First-principles data

Within DFT (PBEsol), a sheet of ZrAsBr (P3m1) (1 layer) (remark: doubtful: it includes the strain energy of another functional's geometry) is found to have an E_f of -0.98 eV/atom.
monoclinic GaIn₅PSb₂As₃ (Cm, no. 8) was studied in DFT (PBE), where its E_f equals -0.19 eV/atom.
An atomically thin sheet of Sn₂Ge₂SeS₇ was studied in PET-OMat-S (machine-learned potential), where its E_f equals -0.27 eV/atom.
tetragonal Ni₂Pd₂Co (I4mm, no. 107) was studied in PET-OMat-S (machine-learned potential), where its E_f equals 0.03 eV/atom.
tetragonal AlGa₂AsSb₂ (I-4m2, no. 119) was studied in SevenNet-0 (machine-learned potential), where its E_f equals 0.03 eV/atom.
An atomically thin sheet of trigonal TiS₂ (P-3m1, no. 164) (number of layers: 1) was studied in PET-OMat-S (machine-learned potential) (remark: doubtful: it includes the strain energy of another functional's geometry), where its E_f equals -1.29 eV/atom.
Within revPBE+D3(BJ), orthorhombic tridymite (SiO2) (C2221) is found to have an E_f of -2.52 eV/atom. As measured, SiO2 (phase not stated) has a formation enthalpy of -910.9 kJ/mol (298.15 K, solid).
BaSrZrRuO6 (F-43m) was studied in DFT (PBEsol), where its E_f equals -2.66 eV/atom.
rhombohedral Al₃Ga₂P₃As₂ (R3m, no. 160) was studied in PET-MAD-S 1.6 (machine-learned potential), where its E_f equals -0.60 eV/atom.
orthorhombic AlCuTi₂ (Pmmm, no. 47) was studied in PET-OMAD-S (machine-learned potential), where its E_f equals -0.23 eV/atom.
Within DFT (PBEsol), orthorhombic SnTiO₄ (Pmn2₁, no. 31) is found to have an E_f of -2.42 eV/atom.
monoclinic TiHfS₄ (Pc, no. 7) was studied in r2SCAN meta-GGA (remark: doubtful: it includes the strain energy of another functional's geometry), where its E_f equals -1.50 eV/atom.
orthorhombic AlGa₂As₃ (Imm2, no. 44) was studied in PET-OMat-S (machine-learned potential), where its E_f equals -0.38 eV/atom.
Within DFT (PBE), BaBiO2Cl (Cmcm) (remark: doubtful: it includes the strain energy of another functional's geometry) is found to have an E_f of -1.94 eV/atom.
hexagonal Hf₃P₂S₃ (P-62m, no. 189) was studied in DFT (PBE), where its E_f equals -1.14 eV/atom.
monoclinic SnGe₄ (C2/m, no. 12) was studied in MACE-MPA-0 (machine-learned potential), where its E_f equals 0.04 eV/atom.
Within DFT (PBE), CsCl-type AgLi (Pm-3m, no. 221) (remark: doubtful: it includes the strain energy of another functional's geometry) is found to have an E_f of -0.21 eV/atom.
Within DFT (PBEsol), monoclinic In₂Sc₂YN₅ (C2/m, no. 12) is found to have an E_f of -1.09 eV/atom.
Si2GeSn (R3m) was studied in DFT (PBE), where its E_f equals 0.13 eV/atom.
monoclinic Al₂In₃AsSb₄ (Cm, no. 8) was studied in DFT (PBE), where its E_f equals -0.15 eV/atom.
orthorhombic WSnO₅ (Pmc2₁, no. 26) was studied in r2SCAN meta-GGA, where its E_f equals -1.81 eV/atom.
Within PBE+D3, monoclinic SrBa₃O₂I₄ (Cm, no. 8) (remark: doubtful: it includes the strain energy of another functional's geometry) is found to have an E_f of -2.38 eV/atom.
Within MACE-MPA-0 (machine-learned potential), a sheet of ZrTe2 (P-3m1) (1 layer) (remark: doubtful: it includes the strain energy of another functional's geometry) is found to have an E_f of -0.89 eV/atom.
monoclinic SnGeCSi₉ (Cm, no. 8) was studied in r2SCAN meta-GGA, where its E_f equals 0.23 eV/atom.
orthorhombic CuNiIrRu (Pmm2, no. 25) was studied in DFT-LDA (remark: doubtful: it includes the strain energy of another functional's geometry), where its E_f equals 0.13 eV/atom.
TiSi (Cmmm) was studied in r2SCAN+rVV10 (remark: doubtful: it includes the strain energy of another functional's geometry), where its E_f equals -0.55 eV/atom. Experimentally, TiSi (orthorhombic, Pnma) has a formation enthalpy of -39.2 kcal/mol, or -0.85 eV/atom.
Mg5In2 (C2/m) was studied in PET-MAD-S 1.6 (machine-learned potential) (remark: doubtful), where its E_f equals -0.14 eV/atom.
Within DFT (PBEsol), monoclinic MgSiO₃ (C2/m, no. 12) (remark: doubtful: it includes the strain energy of another functional's geometry) is found to have an E_f of -2.86 eV/atom. In experiments on MgSiO3 (α1), the formation enthalpy is -1548.9 kJ/mol, or -3.2107 eV/atom (298 K).
Within DFT (PBEsol), rhombohedral Ta₂AgNa₃Sb₂O₁₂ (R3, no. 146) (remark: doubtful: it includes the strain energy of another functional's geometry) is found to have an E_f of -2.05 eV/atom.
rhombohedral BiSbSe₂Te (R3m, no. 160) was studied in r2SCAN+D3(BJ), where its E_f equals -0.27 eV/atom.
Ni2CuZn (Fm-3m) was studied in DFT (PBEsol) (remark: doubtful: it includes the strain energy of another functional's geometry), where its E_f equals -0.10 eV/atom.
Within DFT (PBEsol), trigonal Al₂Nb₃Ti₃C₄ (P3m1, no. 156) is found to have an E_f of -0.75 eV/atom.